crystal & method & remark & hole barrier from the lower sheet into the upper [eV] \\
\hline
1L-SnSe/1L-BiTeI & r²SCAN+rVV10 with HSE06 band edges & unreliable, as it has next to no gap; this method failed a lab check: barrier for holes & -1.550 \\
ZnPS3 on GaS & r²SCAN+rVV10 with HSE06 band edges & this method failed a lab check: barrier for holes & -0.040 \\